Relaxed structures from a DFT study of Br on N's site in ScAl7N8 (Cm)

They can include metastable forms and reference structures, such as a clean host or a free molecule. Learned potentials proposed many of the starting structures, and made any amorphous part.

A periodic cell (Al28BrN31Sc4), relaxed in r2SCAN with forces of up to 0.16 eV/Å left:
64
Lattice="-5.0116 6.3218 5.4805 5.0116 6.3218 -5.4805 -5.0257 6.3218 -5.484" pbc="T T T"
Al 0.082 11.001 -8.1
N -0.638 9.43 -7.366
Al -2.438 12.628 -7.382
Al -2.527 9.466 -7.33
N -0.526 12.629 -7.305
Br 1.371 6.606 -5.702
Al -0.955 6.334 -5.476
Al -4.989 9.541 -5.509
N -3.089 9.518 -5.52
Sc -4.994 12.634 -5.501
N -2.919 12.635 -5.534
Al -4.947 15.713 -5.49
N -3.045 15.748 -5.536
Sc 4.882 6.284 -5.433
Sc 0.045 9.357 -5.445
N 2.163 9.456 -5.446
Al -2.454 11.049 -4.637
Al -2.441 14.222 -4.645
Al -2.705 7.992 -4.468
N -5.392 8.072 -4.461
N -5.621 10.987 -4.528
N -0.578 11.112 -4.544
N -5.63 14.279 -4.526
N -0.851 7.868 -4.407
Al 2.788 7.98 -4.388
N -5.247 17.137 -4.407
Al 0.007 4.763 -2.778
N -3.099 11.039 -2.813
Al 0.013 11.036 -2.778
Al -5.048 11.052 -2.769
Al -5.042 14.207 -2.76
N -3.085 14.268 -2.847
N 1.936 4.723 -2.741
Al -4.963 7.923 -2.651
Al -0.018 7.882 -2.749
N 1.92 7.909 -2.73
N -3.064 4.718 -2.609
N -3.103 7.939 -2.617
Al -2.411 12.649 -2.221
Al -7.637 12.635 -1.972
N -5.773 12.608 -1.955
N -0.596 12.644 -1.994
N -0.523 3.155 -1.852
N -0.609 6.317 -1.939
Al -7.537 9.495 -1.853
N -5.656 9.499 -1.923
Al -2.414 3.142 -1.811
Al -2.489 6.329 -1.811
Al -2.431 9.524 -1.797
N -0.531 9.486 -1.826
Al -4.983 6.315 0.016
N -3.042 6.341 0.023
Sc -4.986 9.579 0.016
N -2.878 9.588 0.036
N -7.923 12.642 -0.027
Al -2.464 4.747 0.913
N -5.578 7.839 0.935
Al -2.472 7.946 0.914
Al -7.726 10.969 1.006
N -5.82 11.116 1.024
Al -2.131 11.057 1.064
N -3.129 4.711 2.7
Al -4.989 7.921 2.7
N -3.118 7.923 2.706

A periodic cell (Al28BrN31Sc4, charge -1, atomic moments summing to 0.4 μB), relaxed in r2SCAN with forces of up to 0.15 eV/Å left:
64
Lattice="-5.0116 6.3218 5.4805 5.0116 6.3218 -5.4805 -5.0257 6.3218 -5.484" pbc="T T T"
Al 0.097 10.988 -8.098
Al -2.4 12.626 -7.402
N -0.592 9.413 -7.349
Al -2.482 9.478 -7.349
N -0.49 12.621 -7.299
Br 1.304 6.659 -5.64
Al -0.972 6.345 -5.454
Al -4.949 9.546 -5.518
N -3.057 9.538 -5.545
Sc -4.946 12.633 -5.502
N -2.876 12.625 -5.543
Al -4.92 15.717 -5.474
N -3.018 15.727 -5.507
Sc 0.092 9.303 -5.428
N 2.231 9.425 -5.439
Al -2.411 11.045 -4.631
N -0.53 11.081 -4.559
Al -2.404 14.187 -4.601
Al -2.767 7.994 -4.463
N -5.264 8.087 -4.45
N -5.58 10.993 -4.532
N -5.587 14.269 -4.515
N -0.902 7.885 -4.372
Al 2.883 7.935 -4.367
N -5.248 17.139 -4.395
N 1.969 4.731 -2.78
Al 0.039 4.763 -2.788
Al -5.018 11.047 -2.769
N -3.077 11.019 -2.823
Al 0.062 11.026 -2.791
N -3.028 14.195 -2.796
Al -0.008 7.88 -2.743
N 1.942 7.913 -2.72
Al -4.995 14.182 -2.744
N -3.044 4.697 -2.6
Al -4.92 7.922 -2.634
N -3.071 7.935 -2.578
Al -2.309 12.543 -2.061
N -0.468 12.662 -2.069
Al -7.633 12.627 -1.967
N -5.765 12.595 -1.954
N -0.485 3.156 -1.865
N -0.579 6.306 -1.935
N -5.635 9.494 -1.919
Al -2.378 3.111 -1.809
Al -2.461 6.316 -1.803
Al -7.513 9.48 -1.838
Al -2.392 9.542 -1.773
N -0.488 9.481 -1.814
Al -4.948 6.298 0.019
N -3.004 6.313 0.034
N -2.885 9.538 0.046
Sc -4.974 9.574 0.014
N -7.912 12.626 -0.028
Sc -0.153 12.572 0.008
Al -2.421 4.716 0.912
N -5.542 7.832 0.917
Al -2.436 7.928 0.916
Al -7.714 10.964 1.013
N -5.812 11.116 1.028
Al -2.134 11.08 0.954
N -3.084 4.69 2.699
Al -4.933 7.933 2.674
N -3.065 7.929 2.7

A periodic cell (Al28BrN31Sc4, charge -2, atomic moments summing to 0.9 μB), relaxed in r2SCAN with forces of up to 0.25 eV/Å left:
64
Lattice="-5.0116 6.3218 5.4805 5.0116 6.3218 -5.4805 -5.0257 6.3218 -5.484" pbc="T T T"
Al 0.086 11.032 -8.098
N -0.616 9.454 -7.373
Al -2.414 12.669 -7.428
Al -2.502 9.524 -7.348
N -0.503 12.663 -7.295
Br 1.197 6.423 -5.556
N -2.886 12.669 -5.551
Al -4.949 9.587 -5.513
N -3.06 9.604 -5.545
Sc -4.952 12.67 -5.507
N -3.047 15.741 -5.538
Al -4.941 15.755 -5.499
Al -1.051 6.359 -5.44
Sc 0.053 9.343 -5.445
N 2.176 9.437 -5.431
Al -2.42 11.105 -4.607
N -0.539 11.113 -4.585
Al -2.421 14.227 -4.603
Al 2.906 7.874 -4.498
Al -2.849 8.034 -4.462
N -5.593 11.03 -4.532
N -5.598 14.309 -4.532
N -0.946 7.926 -4.394
N -5.17 8.143 -4.416
N -5.206 17.189 -4.412
Al 0.001 4.788 -2.785
N 1.946 4.762 -2.778
Al -0.016 7.911 -2.774
N 1.942 7.937 -2.776
Al 0.066 11.041 -2.823
Al -5.02 11.113 -2.758
N -3.063 11.11 -2.787
Al -5.017 14.217 -2.756
N -3.061 14.234 -2.794
N -3.066 4.723 -2.566
Al -4.927 7.972 -2.61
N -3.074 7.976 -2.546
N -0.403 12.668 -2.149
Al -7.685 12.665 -1.983
N -5.814 12.661 -1.98
N -0.496 3.183 -1.854
N -0.59 6.344 -1.939
Al -7.517 9.492 -1.87
N -5.635 9.553 -1.904
Al -2.267 12.67 -1.941
Al -2.392 3.104 -1.782
Al -2.474 6.349 -1.797
N -0.5 9.513 -1.837
Al -2.4 9.596 -1.773
Al -4.959 6.34 0.019
N -3.015 6.347 0.044
Sc -4.978 9.649 0.027
N -7.953 12.663 -0.046
Sc -0.191 12.662 -0.046
N -2.868 9.593 0.052
Al -2.437 4.727 0.913
N -5.553 7.888 0.897
Al -2.443 7.973 0.911
Al -7.82 10.987 1.014
Al -2.122 11.149 0.974
N -5.918 11.111 1.064
N -3.084 4.705 2.687
Al -4.942 7.971 2.657
N -3.078 7.986 2.688

A periodic cell (Al28BrN31Sc4, charge +1, atomic moments summing to 0.5 μB), relaxed in r2SCAN with forces of up to 0.22 eV/Å left:
64
Lattice="-5.0116 6.3218 5.4805 5.0116 6.3218 -5.4805 -5.0257 6.3218 -5.484" pbc="T T T"
Al 0.07 11.025 -8.125
N -0.629 9.454 -7.376
Al -2.511 9.454 -7.286
Al -2.414 12.642 -7.343
N -0.507 12.642 -7.289
N -2.865 6.321 -5.466
Al -0.834 6.322 -5.461
N -3.049 9.507 -5.482
Al -4.955 9.552 -5.477
Sc -4.99 12.642 -5.488
N -2.917 12.643 -5.505
Al -4.952 15.732 -5.476
N -3.046 15.778 -5.482
Sc 4.927 6.319 -5.397
Sc 0.025 9.432 -5.443
N 2.123 9.464 -5.439
Al -2.449 11.057 -4.606
Al -2.448 14.229 -4.606
Al -2.606 7.979 -4.457
N -5.612 10.996 -4.499
N -0.577 11.141 -4.497
N -5.612 14.287 -4.499
N -0.734 7.856 -4.436
N -5.417 8.107 -4.436
N -5.409 17.174 -4.434
Al 2.786 8.113 -4.335
N -3.082 11.03 -2.788
N -3.082 14.257 -2.789
N 1.944 4.72 -2.69
Al 0.017 4.758 -2.736
Al 0.016 7.884 -2.735
N 1.944 7.923 -2.689
Al 0.039 11.047 -2.74
Al -5.02 11.061 -2.74
Al -5.02 14.224 -2.74
N -3.071 4.712 -2.634
Al -4.943 7.937 -2.646
N -3.073 7.931 -2.634
Al -2.386 12.644 -2.23
N -0.605 6.321 -1.93
N -5.64 9.508 -1.897
Al -7.579 12.643 -1.922
N -5.691 12.642 -1.891
N -0.584 12.643 -1.939
Al -2.415 3.143 -1.794
N -0.516 3.158 -1.815
Al -2.486 6.322 -1.808
Al -7.522 9.511 -1.805
Al -2.415 9.5 -1.793
N -0.515 9.484 -1.814
Br -3.355 12.65 -0.061
Al -4.979 6.321 0.038
N -3.037 6.323 0.029
Sc -4.985 9.533 0.037
N -2.887 9.505 0.042
Al -2.457 4.753 0.935
Al -2.457 7.893 0.935
N -5.588 7.824 0.983
Al -7.617 10.985 1.023
N -5.745 11.108 1.043
Al -2.219 10.858 1.144
N -3.094 4.729 2.737
Al -4.972 7.917 2.741
N -3.094 7.913 2.737

A periodic cell (Al56BrN63Sc8, charge +2), relaxed in r2SCAN:
128
Lattice="-10.0372 -6.3218 -0.0035 10.0372 -6.3218 0.0035 0.0141 -6.3218 10.9645" pbc="T T T"
Sc -5.019 -9.477 0.005
N -2.93 -9.543 0.006
Al 0.058 -9.499 0.002
N 1.975 -9.463 0.005
Al -5.777 -6.321 0.017
Br -3.141 -6.321 0.022
Al 5.038 -6.322 0.023
N 6.992 -6.322 0.005
Sc -5.019 -3.166 0.005
N 1.975 -3.181 0.004
N -2.929 -3.1 0.007
Al 0.058 -3.145 0.002
Al -2.454 -11.117 0.939
Al 2.555 -7.879 0.949
Al 7.583 -7.848 0.942
Al 2.556 -4.765 0.949
N -0.558 -10.991 0.977
Al 2.483 -10.979 1.01
Al -7.554 -7.987 1.007
N -0.519 -8.021 1.007
N -5.688 -7.854 1.024
N 4.435 -7.813 0.983
N -5.688 -4.788 1.024
N 4.435 -4.83 0.982
N -0.518 -4.623 1.007
N -0.558 -1.652 0.976
Al -2.309 -8.279 1.168
Al -2.308 -4.365 1.168
Al 5.046 -7.883 2.746
Al 5.046 -4.76 2.746
N -3.073 -11.078 2.75
Al 0.008 -11.047 2.765
N 1.907 -11.041 2.792
Al -10.029 -7.917 2.761
N -8.13 -7.924 2.788
Al -5.008 -7.888 2.758
N -3.088 -7.915 2.797
Al 0.077 -7.919 2.782
N 1.962 -7.917 2.766
N 6.965 -7.887 2.754
Al -5.008 -4.754 2.757
N -3.087 -4.728 2.797
Al 0.077 -4.724 2.782
N 1.963 -4.727 2.766
N -0.65 -9.475 3.541
N -5.65 -6.321 3.541
N 4.403 -6.322 3.543
N -0.649 -3.168 3.541
Al 2.526 -6.322 3.65
Al -2.444 -12.644 3.661
N -0.534 -12.643 3.669
Al 2.499 -12.644 3.655
Al -7.449 -9.487 3.672
N -5.537 -9.486 3.665
Al -2.529 -9.509 3.696
Al 2.588 -9.479 3.676
N 4.5 -9.479 3.669
Al 7.509 -9.456 3.7
Al -2.426 -6.322 3.673
N -0.514 -6.322 3.659
N -2.954 -12.644 5.483
Al 0.039 -12.644 5.512
N 1.989 -12.644 5.505
Sc 5.014 -12.643 5.486
N -7.968 -9.477 5.481
Al -4.999 -9.481 5.515
N -3.048 -9.473 5.507
Sc 0.002 -9.483 5.477
N 2.069 -9.488 5.485
Al 5.038 -9.485 5.519
N 6.989 -9.493 5.51
N -2.953 -6.322 5.478
Al 0.037 -6.322 5.515
N 1.989 -6.322 5.499
Sc 5.005 -6.322 5.481
Sc 0.003 -3.161 5.477
Al -2.468 -14.242 6.374
Al 2.567 -14.236 6.427
Al 2.567 -11.051 6.427
Al 7.568 -11.085 6.432
Al -7.487 -11.042 6.411
Al -2.468 -11.046 6.374
Al -2.47 -7.88 6.428
Al 2.55 -7.923 6.415
N -0.588 -14.133 6.471
N -0.588 -11.155 6.47
N -5.607 -10.97 6.468
N 4.445 -10.971 6.479
N -5.592 -7.994 6.476
N 4.43 -7.995 6.471
N -0.588 -7.811 6.464
N -0.588 -4.832 6.464
N -3.078 -14.257 8.191
Al 0.08 -14.23 8.211
N 1.967 -14.215 8.238
N -8.118 -11.056 8.217
Al 0.08 -11.058 8.211
N 1.966 -11.073 8.238
N 6.972 -11.05 8.245
Al -5 -11.046 8.221
N -3.078 -11.031 8.191
Al 5.06 -11.047 8.236
Al -4.977 -7.918 8.233
N -3.065 -7.916 8.242
Al 0.019 -7.892 8.218
N 1.92 -7.91 8.22
Al 5.037 -7.92 8.224
Al 0.019 -4.752 8.218
Al -2.357 -12.644 8.711
Al -7.517 -12.644 9.014
N -0.558 -12.644 8.999
N -5.625 -9.489 9.039
N 4.413 -9.477 9.042
N -0.599 -6.322 9.046
Al -2.421 -15.814 9.13
N -0.514 -15.797 9.141
Al 2.529 -15.804 9.117
N -5.615 -12.643 9.096
Al 2.597 -12.644 9.134
N 4.508 -12.644 9.147
Al 7.542 -12.644 9.125
Al -2.421 -9.473 9.13
N -0.514 -9.491 9.141
Al 2.529 -9.484 9.117
Sc -9.94 -12.644 10.949
N -7.8 -12.644 10.955
Sc 0.014 -12.644 10.963
N 2.065 -12.644 10.962

A periodic cell (Al56BrN63Sc8), relaxed in r2SCAN with forces of up to 0.17 eV/Å left:
128
Lattice="-10.0372 -6.3218 -0.0035 10.0372 -6.3218 0.0035 0.0141 -6.3218 10.9645" pbc="T T T"
Al 0.05 -9.531 0.01
Sc -4.991 -9.42 0.034
N 2.061 -6.322 0.028
Al 5.026 -6.321 0.042
N 6.995 -6.32 0.031
Sc -4.994 -3.222 0.035
Al 0.047 -3.115 0.011
N -2.891 -9.412 0.052
Sc -0.106 -6.324 0.12
N -2.893 -3.225 0.053
Al -2.468 -11.037 0.948
Al 2.526 -7.885 0.946
Al 2.528 -4.759 0.945
N -0.571 -11.014 0.995
Al 2.421 -10.976 1.024
Al -7.615 -7.99 1.02
Al 7.569 -7.924 0.952
N -5.78 -7.844 1.042
N 4.436 -7.839 0.98
N -5.782 -4.797 1.044
N 4.437 -4.802 0.979
N -0.571 -1.631 0.995
N -0.375 -8.135 1.063
Al -2.209 -7.906 1.142
Al -2.217 -4.733 1.143
N -0.384 -4.513 1.06
Al -5 -11.067 2.744
Al -5.025 -7.875 2.746
Al 5.036 -7.897 2.747
Al -5.026 -4.768 2.747
N -3.085 -11.074 2.759
Al -0.028 -11.048 2.784
N 1.866 -11.043 2.813
N -8.171 -7.923 2.809
N -3.123 -7.915 2.798
Al 0.105 -7.944 2.813
N 1.992 -7.926 2.798
N 6.951 -7.891 2.763
Al 10.01 -7.918 2.788
N -3.123 -4.73 2.8
Al 0.102 -4.701 2.811
N 1.99 -4.717 2.796
N 4.412 -6.321 3.545
N -0.656 -9.484 3.587
N -5.688 -6.322 3.554
Al -2.408 -6.322 3.596
N -0.656 -3.16 3.586
Al -2.474 -12.643 3.659
N -0.565 -12.644 3.696
Al 2.469 -12.644 3.667
Al -7.455 -9.474 3.688
N -5.551 -9.471 3.672
Al -2.54 -9.485 3.663
Al 2.583 -9.492 3.692
N 4.486 -9.494 3.676
Al 7.497 -9.48 3.667
N -0.477 -6.322 3.68
Al 2.533 -6.321 3.66
Sc -0.016 -15.793 5.507
N -2.98 -12.643 5.482
Al 0.009 -12.643 5.535
N 1.96 -12.644 5.522
Sc 5.017 -12.644 5.478
N -7.986 -9.462 5.495
Al -5.004 -9.466 5.51
N -3.059 -9.472 5.499
Sc -0.016 -9.494 5.508
N 2.052 -9.504 5.498
Al 5.033 -9.5 5.513
N 6.978 -9.493 5.503
N -2.952 -6.322 5.461
Al 0.023 -6.322 5.523
N 1.985 -6.322 5.516
Sc 4.982 -6.322 5.491
Al -2.495 -14.238 6.381
Al 2.55 -14.227 6.449
Al 2.55 -11.061 6.449
Al 7.55 -11.085 6.426
Al -7.505 -11.032 6.413
Al -2.495 -11.048 6.381
N -5.628 -10.949 6.448
Al -2.487 -7.88 6.423
Al 2.532 -7.934 6.417
N -0.614 -14.124 6.504
N -0.613 -11.163 6.504
N 4.433 -10.98 6.491
N -5.604 -7.985 6.488
N 4.409 -8.016 6.451
N -0.61 -7.81 6.466
N -0.61 -4.833 6.465
N -3.119 -14.255 8.179
Al -5.049 -11.053 8.206
Al 10.009 -11.059 8.222
N -8.174 -11.032 8.202
N -3.118 -11.031 8.178
Al -0.028 -7.907 8.219
N 1.863 -7.935 8.205
Al 4.986 -7.914 8.209
Al 0.052 -14.211 8.255
N 1.947 -14.208 8.258
Al 0.051 -11.077 8.255
N 1.946 -11.081 8.258
Al 5.045 -11.044 8.255
N 6.957 -11.042 8.258
Al -4.992 -7.921 8.252
N -3.08 -7.923 8.254
Al -2.409 -12.644 8.752
Al -7.624 -12.645 8.972
N -5.772 -12.645 8.989
N -0.625 -6.322 9.033
N -0.539 -15.796 9.147
Al 2.514 -15.807 9.13
N -0.613 -12.644 9.059
Al 7.514 -12.643 9.143
N -5.636 -9.496 9.053
N -0.54 -9.491 9.147
Al 2.513 -9.482 9.13
N 4.4 -9.47 9.057
Al -2.446 -15.786 9.165
Al 2.574 -12.644 9.184
N 4.496 -12.644 9.159
Al -2.447 -9.499 9.165
Br -3.588 -12.63 10.808
N -7.879 -12.644 10.94
Al -5.904 -12.642 10.935
N 1.98 -15.806 10.957
Sc -10.007 -12.644 10.953
N 1.978 -9.483 10.958

A periodic cell (Al56BrN63Sc8, charge -1, atomic moments summing to 0.4 μB), relaxed in r2SCAN:
128
Lattice="-10.0372 -6.3218 -0.0035 10.0372 -6.3218 0.0035 0.0141 -6.3218 10.9645" pbc="T T T"
N -2.932 -9.485 0.038
Al 0.04 -9.506 0.008
Sc -5.027 -9.417 0.038
Al -5.964 -6.322 0.024
Sc -0.214 -6.322 0.019
N 2.029 -6.321 0.005
Al 5.013 -6.321 0.034
N 6.986 -6.322 0.021
Sc -5.027 -3.225 0.037
N -2.932 -3.159 0.038
Al 0.039 -3.138 0.008
Al -2.481 -11.061 0.946
Al 2.501 -7.871 0.935
Al 7.556 -7.905 0.95
Al 2.501 -4.772 0.935
N -0.576 -11.002 0.993
Al 2.378 -10.959 1.033
Al -7.659 -8.005 1.03
Al -2.231 -7.983 0.998
N 4.415 -7.828 0.979
N 4.415 -4.814 0.979
Al -2.232 -4.661 0.999
N -0.576 -1.641 0.993
N -0.386 -8.115 1.081
N -5.839 -7.871 1.077
N -5.839 -4.772 1.076
N -0.387 -4.529 1.082
Al -5.017 -7.879 2.742
N -3.098 -7.905 2.735
Al 5.032 -7.893 2.739
Al -5.017 -4.764 2.741
Al 5.032 -4.75 2.739
N -3.098 -4.739 2.736
N -3.09 -11.076 2.757
Al -0.04 -11.041 2.787
N 1.852 -11.041 2.828
N -8.186 -7.924 2.825
Al 0.096 -7.935 2.81
N 1.989 -7.92 2.804
N 6.947 -7.89 2.761
Al 9.997 -7.925 2.79
Al 0.096 -4.708 2.811
N 1.989 -4.723 2.804
N -0.662 -9.476 3.583
N -5.671 -6.321 3.557
Al -2.424 -6.322 3.595
N 4.413 -6.321 3.553
N -0.663 -3.167 3.584
Al -2.476 -12.643 3.664
N -0.568 -12.643 3.683
Al 2.478 -12.643 3.66
Al -7.45 -9.479 3.683
N -5.542 -9.475 3.677
Al -2.542 -9.476 3.65
Al 2.588 -9.487 3.686
N 4.496 -9.49 3.679
Al 7.495 -9.49 3.654
N -0.499 -6.322 3.676
Al 2.536 -6.321 3.666
N -2.967 -12.643 5.485
Al 0.021 -12.643 5.52
N 1.981 -12.644 5.515
Sc 5.021 -12.643 5.485
N -7.969 -9.474 5.49
Al -4.989 -9.48 5.517
N -3.05 -9.483 5.501
Sc -0.006 -9.479 5.49
N 2.069 -9.492 5.493
Al 5.048 -9.485 5.52
N 6.987 -9.482 5.505
Sc 10.031 -9.487 5.493
N -2.957 -6.322 5.452
Al 0.014 -6.322 5.519
N 1.979 -6.322 5.516
Sc 5.002 -6.321 5.496
Al -2.476 -14.218 6.414
Al 2.569 -14.236 6.436
Al -2.476 -11.069 6.414
Al 2.568 -11.051 6.435
Al 7.545 -11.079 6.425
Al -7.492 -11.038 6.418
Al -2.492 -7.886 6.422
Al 2.545 -7.927 6.421
N -0.591 -14.141 6.46
N -0.591 -11.146 6.46
N -5.615 -10.96 6.467
N 4.449 -10.972 6.485
N -5.589 -7.993 6.482
N 4.422 -8.005 6.47
N -0.614 -7.807 6.463
N -0.615 -4.837 6.462
Al -5.012 -14.215 8.233
N -3.087 -14.212 8.213
Al 0.087 -14.232 8.206
N 1.979 -14.228 8.233
Al -5.012 -11.072 8.233
N -3.087 -11.076 8.213
Al 0.087 -11.056 8.206
N 1.979 -11.06 8.232
Al 10.012 -11.063 8.218
N -8.169 -11.038 8.2
Al -0.025 -7.903 8.214
N 1.868 -7.928 8.203
Al 5.051 -11.036 8.256
N 6.964 -11.031 8.254
Al -4.986 -7.93 8.253
N -3.073 -7.934 8.251
N -0.469 -12.644 8.915
Al -7.62 -12.644 8.981
N -5.772 -12.644 9.021
Al -2.306 -12.644 8.989
N -5.634 -9.505 9.049
N -0.631 -6.322 9.024
N -0.525 -15.799 9.135
Al 2.521 -15.812 9.122
N 4.491 -12.643 9.147
Al 7.508 -12.644 9.133
N -0.525 -9.488 9.136
Al 2.52 -9.476 9.122
N 4.403 -9.461 9.053
Al -2.437 -15.75 9.173
Al 2.552 -12.644 9.168
Al -2.437 -9.538 9.173
N 1.965 -15.798 10.946
N -7.908 -12.644 10.949
Br -3.703 -12.645 10.914
N 1.965 -9.489 10.947
Sc 0.009 -6.322 10.949

A periodic cell (Al28BrN31Sc4), relaxed in r2SCAN with forces of up to 0.13 eV/Å left:
64
Lattice="-5.0116 6.3218 5.4805 5.0116 6.3218 -5.4805 -5.0257 6.3218 -5.484" pbc="T T T"
Al 0.079 11.043 -8.134
N -0.609 9.467 -7.405
Al -2.402 12.659 -7.38
Al -2.488 9.464 -7.33
N -0.491 12.659 -7.307
Al -0.909 6.312 -5.467
Sc 0.064 9.391 -5.465
N -3.004 9.539 -5.535
Al -4.905 9.574 -5.485
Sc -4.955 12.653 -5.496
N -2.882 12.652 -5.533
Al -4.959 15.75 -5.506
N -3.058 15.772 -5.513
Sc 4.908 6.365 -5.438
N 2.167 9.389 -5.446
Al -2.4 11.065 -4.644
Al -2.42 14.238 -4.632
N -0.766 7.85 -4.455
Al -2.677 7.995 -4.472
N -5.589 11.009 -4.519
N -0.527 11.128 -4.545
N -5.583 14.3 -4.524
N -5.385 17.224 -4.463
Al 2.918 7.922 -4.429
N -5.207 8.154 -4.402
Al 0.048 7.877 -2.777
N -3.041 11.015 -2.849
Al 0.064 11.042 -2.781
Al -4.999 11.08 -2.751
Al -5.009 14.235 -2.765
N -3.063 14.246 -2.807
N 1.955 4.731 -2.725
Al 0.016 4.76 -2.742
N 1.977 7.92 -2.74
N -3.072 4.704 -2.623
N -3.025 7.92 -2.608
Al -4.892 7.966 -2.618
Al -2.368 12.638 -2.217
Al -7.598 12.649 -1.962
N -0.553 12.639 -1.998
N -0.572 6.326 -1.934
N -5.615 9.533 -1.884
N -0.485 9.486 -1.852
N -5.73 12.682 -1.941
Al -2.396 3.119 -1.796
N -0.495 3.155 -1.823
Al -2.452 6.311 -1.809
Al -7.503 9.497 -1.846
Al -2.377 9.495 -1.813
Br -3.594 12.3 -0.229
Al -4.948 6.328 0.015
N -3.007 6.297 0.024
N -2.82 9.481 0.032
Sc -4.936 9.61 0.034
N -7.884 12.647 -0.02
Al -2.433 4.698 0.917
N -5.556 7.851 0.938
Al -2.428 7.883 0.916
Al -7.675 10.976 1.013
Al -2.207 10.934 1.1
N -5.825 11.101 1.081
N -3.077 4.72 2.71
Al -4.961 7.927 2.703
N -3.091 7.927 2.704

A periodic cell (Al56BrN63Sc8), relaxed in r2SCAN with forces of up to 0.12 eV/Å left:
128
Lattice="-10.0372 -6.3218 -0.0035 10.0372 -6.3218 0.0035 0.0141 -6.3218 10.9645" pbc="T T T"
N -2.908 -9.53 0.036
Al 0.023 -9.506 0.008
N 1.942 -9.467 0.003
Sc -5.018 -9.4 0.022
N 6.984 -6.35 0.022
N 2.035 -6.308 0.021
Al 5.018 -6.316 0.037
Sc -4.987 -3.214 0.026
N -2.901 -3.216 0.038
Al 0.065 -3.098 0.013
Sc -0.147 -6.272 0.085
Al -2.476 -11.102 0.946
Al 2.528 -7.864 0.936
Al 7.573 -7.931 0.947
Al 2.51 -4.748 0.946
N -0.574 -11.001 0.993
Al 2.441 -10.972 1.012
N -0.482 -8.069 1.026
Al -7.629 -7.984 1.035
N 4.426 -7.835 0.977
N -5.749 -4.813 1.02
N 4.425 -4.803 0.975
N -0.567 -1.613 0.992
Al -2.299 -8.094 1.143
N -5.808 -7.857 1.094
Al -2.19 -4.702 1.081
N -0.332 -4.472 1.092
Al 5.039 -7.895 2.74
Al -5.005 -4.768 2.734
Al 5.025 -4.75 2.741
N -3.092 -11.083 2.758
Al -0.02 -11.046 2.775
N 1.877 -11.038 2.801
N -8.176 -7.919 2.824
Al -5.037 -7.879 2.771
N -3.121 -7.918 2.802
Al 0.075 -7.922 2.786
N 1.964 -7.917 2.777
N 6.954 -7.894 2.757
Al 10.009 -7.914 2.79
N -3.104 -4.734 2.778
Al 0.116 -4.682 2.826
N 2.003 -4.713 2.811
N 4.409 -6.328 3.545
N -0.662 -9.474 3.561
N -5.679 -6.311 3.558
Al -2.422 -6.313 3.611
N -0.654 -3.149 3.598
Al -2.473 -12.647 3.658
N -0.563 -12.633 3.69
Al 2.474 -12.637 3.666
Al -7.449 -9.471 3.697
N -5.544 -9.476 3.687
Al -2.546 -9.501 3.676
Al 2.58 -9.481 3.677
N 4.485 -9.49 3.663
Al 7.502 -9.487 3.656
N -0.495 -6.313 3.668
Al 2.532 -6.321 3.657
Sc -0.007 -15.794 5.509
N -2.975 -12.644 5.479
Al 0.014 -12.639 5.527
N 1.965 -12.636 5.52
Sc 5.012 -12.638 5.485
N -7.978 -9.46 5.501
Al -5.005 -9.468 5.521
N -3.058 -9.477 5.506
Sc -0.015 -9.485 5.489
N 2.053 -9.491 5.487
Al 5.032 -9.49 5.51
N 6.975 -9.5 5.489
N -2.956 -6.328 5.462
Al 0.019 -6.321 5.516
N 1.98 -6.319 5.51
Sc 4.987 -6.32 5.492
Al -2.486 -14.247 6.361
Al 2.552 -14.222 6.449
Al -2.491 -11.054 6.385
Al 7.548 -11.086 6.419
Al -7.503 -11.031 6.416
Al 2.551 -11.05 6.441
Al -2.488 -7.884 6.427
Al 2.536 -7.925 6.416
N -0.605 -14.123 6.487
N -0.609 -11.152 6.489
N -5.626 -10.953 6.458
N 4.43 -10.971 6.484
N -5.603 -7.983 6.489
N 4.412 -8.004 6.463
N -0.609 -7.81 6.462
N -0.612 -4.836 6.463
N -3.094 -14.273 8.143
Al 0.053 -14.213 8.24
Al 0.057 -11.067 8.24
N 1.947 -11.069 8.248
N 6.952 -11.061 8.243
Al 10.009 -11.061 8.221
N -8.175 -11.029 8.206
Al -5.045 -11.043 8.216
N -3.115 -11.042 8.189
Al 5.039 -11.044 8.249
Al -0.021 -7.9 8.216
N 1.874 -7.915 8.205
Al 5.011 -7.904 8.231
N 1.944 -14.203 8.255
Al -4.996 -7.919 8.254
N -3.082 -7.933 8.252
Al -2.393 -12.652 8.742
Al -7.603 -12.63 8.986
N -5.746 -12.615 9.02
N -0.597 -12.641 9.023
N 4.397 -9.471 9.041
N -0.628 -6.321 9.033
Al -2.454 -15.814 9.143
N -0.546 -15.794 9.141
Al 2.505 -15.798 9.133
Al 7.512 -12.655 9.138
N -5.646 -9.488 9.055
N -0.529 -9.486 9.145
Al 2.517 -9.471 9.121
Al 2.564 -12.635 9.18
N 4.487 -12.641 9.155
Al -2.437 -9.51 9.164
Br -3.561 -12.996 10.753
Sc -9.997 -12.629 10.948
N -7.87 -12.639 10.946
N 1.991 -9.466 10.948
Al -5.877 -12.675 10.96
